Computed values

## tetragonal lutetium cobalt carbide (LuCoC2) (P4/nmm)
PET-OMat-S (machine-learned potential) results
polycrystalline shear modulus in the Voigt-Reuss-Hill approximation: 99.18 GPa
Hill-averaged Young's modulus: 252.5 GPa
C11: 316.5 GPa
C12: 109.4 GPa
C13: 116.2 GPa
C33: 352.8 GPa

## Re2CrMn3 (R-3m)
PET-OMat-S (machine-learned potential) results
polycrystalline shear modulus in the Voigt-Reuss-Hill approximation: 124.0 GPa
Hill-averaged Young's modulus: 325.5 GPa
C11: 455.3 GPa
C12: 209.0 GPa
C13: 200.5 GPa
C33: 471.9 GPa

## orthorhombic B2 Ca1 S4 (Cccm)
MACE-MPA-0 (machine-learned potential) results
polycrystalline shear modulus in the Voigt-Reuss-Hill approximation: 28.11 GPa
Hill-averaged Young's modulus: 71.05 GPa
Poisson's ratio (Hill): 0.264
aggregate compressional wave velocity VP: 5.936 km s⁻¹
transverse acoustic velocity vT in polycrystalline form: 3.364 km s⁻¹
elastic Debye temperature θD: 423.9 K

## rhombohedral iron copper bismuth oxide (FeCuBi2O6) (R3)
PET-OMat-S (machine-learned potential) results
remark: not the ground state
polycrystalline shear modulus in the Voigt-Reuss-Hill approximation: 50.85 GPa
Hill-averaged Young's modulus: 131.4 GPa
C11: 205.9 GPa
C12: 109.0 GPa
C13: 52.58 GPa
C33: 143.6 GPa

## orthorhombic O4 Si3 (Pbam)
MACE-MPA-0 (machine-learned potential) results
polycrystalline shear modulus in the Voigt-Reuss-Hill approximation: 53.86 GPa
Hill-averaged Young's modulus: 137.8 GPa
Poisson's ratio (Hill): 0.279
aggregate compressional wave velocity VP: 7.290 km s⁻¹
transverse acoustic velocity vT in polycrystalline form: 4.035 km s⁻¹
elastic Debye temperature θD: 608.7 K

## monoclinic Mg2 Pb1 Se1 Te4 Zn2 (Cm)
PET-OMat-S+D3(BJ) (machine-learned potential) results
polycrystalline shear modulus in the Voigt-Reuss-Hill approximation: 15.33 GPa
Hill-averaged Young's modulus: 40.76 GPa
Poisson's ratio (Hill): 0.329
aggregate compressional wave velocity VP: 3.351 km s⁻¹
transverse acoustic velocity vT in polycrystalline form: 1.691 km s⁻¹
elastic Debye temperature θD: 181.2 K

## trigonal silver tin phosphide (Ag2SnP2) (P-3m1)
PET-MAD-S 1.6 (machine-learned potential) results
polycrystalline shear modulus in the Voigt-Reuss-Hill approximation: 18.28 GPa
Hill-averaged Young's modulus: 50.87 GPa
C11: 88.31 GPa
C12: 77.43 GPa
C13: 66.85 GPa
C33: 104.7 GPa

## tetragonal lithium iron sulfide (LiFeS2) (I-42d)
PET-OMat-S (machine-learned potential) results
polycrystalline shear modulus in the Voigt-Reuss-Hill approximation: 11.99 GPa
Hill-averaged Young's modulus: 33.14 GPa
C11: 58.47 GPa
C12: 39.71 GPa
C13: 40.79 GPa
C33: 60.69 GPa

## tetragonal barium tantalum oxide (BaTa7O9) (P4/mmm)
MACE-MPA-0 (machine-learned potential) results
polycrystalline shear modulus in the Voigt-Reuss-Hill approximation: 85.58 GPa
Hill-averaged Young's modulus: 224.4 GPa
C11: 354.3 GPa
C12: 142.0 GPa
C13: 141.2 GPa
C33: 249.4 GPa

## Ta2Pt3 (Immm)
PET-MAD-S 1.6 (machine-learned potential) results
polycrystalline shear modulus in the Voigt-Reuss-Hill approximation: 96.60 GPa
Hill-averaged Young's modulus: 253.4 GPa
Poisson's ratio (Hill): 0.311
aggregate compressional wave velocity VP: 4.234 km s⁻¹
transverse acoustic velocity vT in polycrystalline form: 2.216 km s⁻¹
elastic Debye temperature θD: 292.9 K

## trigonal niobium cobalt nickel silicide (NbCo2NiSi5) (P3m1)
MACE-MPA-0 (machine-learned potential) results
polycrystalline shear modulus in the Voigt-Reuss-Hill approximation: 61.49 GPa
Hill-averaged Young's modulus: 165.1 GPa
C11: 256.4 GPa
C12: 119.0 GPa
C13: 138.3 GPa
C33: 270.9 GPa

## Rb2SnSe2O8 (R-3m)
SevenNet-l3i5 (machine-learned potential) results
polycrystalline shear modulus in the Voigt-Reuss-Hill approximation: 14.93 GPa
Hill-averaged Young's modulus: 38.95 GPa
C11: 58.87 GPa
C12: 30.25 GPa
C13: 17.72 GPa
C33: 52.90 GPa